Compound & Case & Functional & Remark & Result \\
\hline
hydroxylated ($\bar{1}$11) surface of monoclinic HfO$_2$ with 2.3 terminal and 2.3 bridging OH groups per nm² & surface Hf atom (bonded to 6 O and H; 1.6 Å below the adsorbate-free surface's top heavy atom) beside intact adsorbed SiHMe3, θ = 0.76 nm⁻² & HSE06 ΔSCF on r2SCAN+rVV10 geometries & its lab check passed, but had no case like this; less sure for a transition metal in a compound & core-level Hf 4f7/2 binding-energy shift (relative to the substrate's own line) 0.22 eV \\
dried amorphous SiO$_2$ substrate with exposed, strained silicon sites and 1.4 × 10¹⁴ free OH groups per cm² & Hf atom (in Cl3Hf; bonded to 3 Cl, and to O of the surface) of reacted HfCl4 (split into Cl3Hf (on O) and Cl (on Si)), θ = 0.69 nm⁻² & r2SCAN ΔSCF on r2SCAN+rVV10 geometries & not checked against measurements; one small patch, and a learned potential made the glass; the surface is metastable, as it has a lower form; other products may be lower; less sure for a transition metal in a compound & core-level Hf 4f7/2 binding-energy shift (relative to Hf bonded to 4 Cl in gaseous HfCl4) -0.89 eV; initial-state part of the Hf 4f7/2 shift (relative to Hf bonded to 4 Cl in gaseous HfCl4) -0.33 eV; final-state (screening) part of the Hf 4f7/2 shift (relative to Hf bonded to 4 Cl in gaseous HfCl4) -0.56 eV \\